First-principles data

DFT (r2SCAN) predicts that the (1 0 1) surface of orthorhombic CaMoO3 has a γ_surf of 1.37 J/m^2.
DFT (r2SCAN) gives the (110) surface of Y3CoO6 [Cmc21] a γ_surf of 1.08 J/m^2.
DFT (r2SCAN) predicts that the (2 1 1) surface of ordered Mg0.5Hg0.5SnP2 [No. 82] has a γ_surf of 0.68 J/m^2.
DFT (r2SCAN) predicts that the (1 0 0) surface of Sn4S5 [No. 12] has a γ_surf of 0.07 J/m^2.
r2SCAN+rVV10 predicts that the (1 0 0) surface of pyrite-type cobalt phosphosulfide (spin polarization neglected) has a γ_surf of 1.62 J/m^2.
DFT (r2SCAN) gives the (1 1 1) surface of Sr3CoNbO7 [No. 41] a γ_surf of 1.03 J/m^2.
r2SCAN+U gives the (0 1 1) surface of double perovskite Ca2NiWO6 a γ_surf of 1.28 J/m^2.
r2SCAN+rVV10 gives the (3 1 0) surface of Hg2CdS3 [No. 36] (remark: perhaps lowered by a distortion) a γ_surf of 0.38 J/m^2.
r2SCAN+rVV10 predicts that the (1 0 0) surface of K2Pb2Se3 [No. 15] has a γ_surf of 0.31 J/m^2.
DFT (r2SCAN) predicts that the (0 1 0) surface of Mn2CoAl2B2 [No. 65] has a γ_surf of 1.90 J/m^2.
DFT (r2SCAN) predicts that the (111) surface of Sr2IrNbO6 [C2/m] has a γ_surf of 1.51 J/m^2.
DFT (r2SCAN) gives the (311) surface of zinc-blende InP [F-43m] (remark: may be polar) a γ_surf of 0.90 J/m^2. In the lab, InP (F-43m) shows a surface energy of 0.86 J/m² (single crystal, (110) face, indentation bend fracture).